r2SCAN with HSE06 band edges gives a Sr-site vacancy in Ba$_{6}$SrZr(BO$_{3}$)$_{6}$ (space group R-3, rhombohedral) (remark: further charges may be stable) a number of unpaired electrons in the 0 charge state of 0.00, a number of unpaired electrons in the -1 charge state of 1 and a number of unpaired electrons in the -2 charge state of 0.00. r2SCAN with HSE06 band edges gives interstitial Bi in antiperovskite Mg$_{3}$BiN (remark: further charges may be stable) a number of unpaired electrons in the +3 charge state of 0.00, a number of unpaired electrons in the +1 charge state of 0.00, a number of unpaired electrons in the 0 charge state of 1 and a number of unpaired electrons in the -1 charge state of 0.00. r2SCAN with HSE06 band edges gives a Ta-site vacancy in trirutile magnesium tantalate a number of unpaired electrons in the +1 charge state of 2. r2SCAN with HSE06 band edges gives Nb on Zr's site in ZrGeO4 (space group I41/a) a number of unpaired electrons in the -1 charge state of 2. r2SCAN with HSE06 band edges gives interstitial Y in Y(BH4)3 (space group Fm-3c) (remark: further charges may be stable) a number of unpaired electrons in the +1 charge state of 2. r2SCAN with HSE06 band edges predicts that a Ca-site vacancy in Ca$_{2}$LaNbO$_{6}$ (space group Pc, monoclinic) (on the 2a site, fractional coordinates 0.23, 0.25, 0.75) (remark: further charges may be stable) has a number of unpaired electrons in the -1 charge state of 1. r2SCAN with HSE06 band edges predicts that Sn vacancy in SrSnO3 (space group Imma) (remark: The perfect crystal gains by a distortion that a defect or a carrier set off in another calculation, so it is probably unstable at 0 K, and these numbers are for the undistorted form) has a number of unpaired electrons in the +4 charge state of 2, a number of unpaired electrons in the +3 charge state of 1, a number of unpaired electrons in the +1 charge state of 1, a number of unpaired electrons in the 0 charge state of 0.00, a number of unpaired electrons in the -3 charge state of 1 and a number of unpaired electrons in the -4 charge state of 0.00. r2SCAN with HSE06 band edges gives a H-site vacancy in Sr$_{2}$(NO$_{3}$)(OH)$_{3}$ (space group P-62m, hexagonal) a number of unpaired electrons in the +1 charge state of 0.00, a number of unpaired electrons in the 0 charge state of 1 and a number of unpaired electrons in the -1 charge state of 0.00. r2SCAN with HSE06 band edges gives a Zr-site vacancy in PZT 75/25 (Pb$_{4}$Zr$_{3}$TiO$_{12}$) (space group P1, triclinic) (on the 1a site, fractional coordinates 0.14, 0.69, 0.37) a number of unpaired electrons in the +2 charge state of 0.00. r2SCAN with HSE06 band edges predicts that Mg at the Y position in barium yttrium tantalate (Ba$_{2}$YTaO$_{6}$) (space group I4/m, tetragonal) has a number of unpaired electrons in the 0 charge state of 1. r2SCAN with HSE06 band edges predicts that interstitial Y in Y$_{3}$ScO$_{6}$ (space group Cmc2$_{1}$, orthorhombic) (remark: further charges may be stable) has a number of unpaired electrons in the +3 charge state of 0.00, a number of unpaired electrons in the +2 charge state of 1 and a number of unpaired electrons in the +1 charge state of 2. r2SCAN+rVV10 with HSE06 band edges predicts that N at the S position in rock-salt strontium sulfide has a number of unpaired electrons in the +3 charge state of 2. r2SCAN with HSE06 band edges predicts that N on O's site in SrBi2O6 (space group P-31m) has a number of unpaired electrons in the +1 charge state of 0.00. r2SCAN with HSE06 band edges gives N at the O position in Mg$_{6}$TiO$_{8}$ (space group Fm-3m, cubic) (at (0.23, 0, 0) on a 24e lattice site) a number of unpaired electrons in the +3 charge state of 0.00. r2SCAN with HSE06 band edges predicts that interstitial O in alpha-La$_{2}$W$_{2}$O$_{9}$ has a number of unpaired electrons in the +4 charge state of 2. r2SCAN with HSE06 band edges predicts that interstitial O in LiZn(CO$_{3}$)(OH) (space group Pmn2$_{1}$, orthorhombic) has a number of unpaired electrons in the +2 charge state of 2.